1. tetragonal ZrPd4Zn2Ga (P4/mmm, tetragonal): r2SCAN heat of formation -0.61 eV per atom